Simulation summary

Q: What does r2SCAN give for ZnRh2Ti (space group P4/mmm, #123)?
A: The EFG tensor eigenvalue V_zz for Zn is -0.88 ×10²¹ V/m², the EFG asymmetry parameter η at the Zn site is 0.00, the magnitude of the Zn quadrupole coupling constant is 2.59 MHz and the maximum zinc nuclear quadrupole resonance (NQR) frequency is 0.778 MHz.

Task: estimate the r2SCAN result for PtPdSrP (space group Imm2, #44).
Answer: EFG tensor eigenvalue V_zz for Sr 0.78 ×10²¹ V/m², EFG asymmetry parameter η at the Sr site 0.11, magnitude of the Sr quadrupole coupling constant 5.74 MHz, maximum strontium nuclear quadrupole resonance (NQR) frequency 0.955 MHz, EFG tensor eigenvalue V_zz for P -1.32 ×10²¹ V/m² and EFG asymmetry parameter η at the P site 0.88

Task: estimate the r2SCAN result for RhAgSrF6 (space group P312, #149).
Answer: EFG tensor eigenvalue V_zz for Ag 4.86 ×10²¹ V/m², EFG asymmetry parameter η at the Ag site 0.00, EFG tensor eigenvalue V_zz for Sr 1.15 ×10²¹ V/m², EFG asymmetry parameter η at the Sr site 0.00, magnitude of the Sr quadrupole coupling constant 8.47 MHz and maximum strontium nuclear quadrupole resonance (NQR) frequency 1.41 MHz

Q: What does r2SCAN give for Y11Co4Al9 (space group Cmmm)?
A: The EFG tensor eigenvalue V_zz for Co is 8.60 ×10²¹ V/m², the EFG asymmetry parameter η at the Co site is 0.56, the magnitude of the Co quadrupole coupling constant is 87.3 MHz and the maximum cobalt nuclear quadrupole resonance (NQR) frequency is 18.1 MHz.

Q: What does r2SCAN give for BaAg3 (space group Pnma)?
A: The EFG tensor eigenvalue V_zz for Ba is 5.91 ×10²¹ V/m², the EFG asymmetry parameter η at the Ba site is 0.65, the magnitude of the Ba quadrupole coupling constant is 33.7 MHz and the maximum barium nuclear quadrupole resonance (NQR) frequency is 18.0 MHz.

Q: What does r2SCAN+rVV10 give for VEuCsS4 (space group P21/m, #11)?
A: The EFG tensor eigenvalue V_zz for Cs is 5.21 ×10²¹ V/m², the EFG asymmetry parameter η at the Cs site is 0.45, the magnitude of the Cs quadrupole coupling constant is 0.432 MHz, the maximum cesium nuclear quadrupole resonance (NQR) frequency is 0.091 MHz, the EFG tensor eigenvalue V_zz for Eu is 8.37 ×10²¹ V/m² and the EFG asymmetry parameter η at the Eu site is 0.71.

Task: estimate the r2SCAN result for PdHg2AgF8 (space group P2/m, #10).
Answer: EFG tensor eigenvalue V_zz for Ag 9.57 ×10²¹ V/m² and EFG asymmetry parameter η at the Ag site 0.57

Task: estimate the r2SCAN result for VAsP (space group C2/m, #12).
Answer: EFG tensor eigenvalue V_zz for V -2.78 ×10²¹ V/m², EFG asymmetry parameter η at the V site 0.93, magnitude of the V quadrupole coupling constant 3.50 MHz, maximum vanadium nuclear quadrupole resonance (NQR) frequency 0.679 MHz, EFG tensor eigenvalue V_zz for As -6.35 ×10²¹ V/m² and EFG asymmetry parameter η at the As site 0.42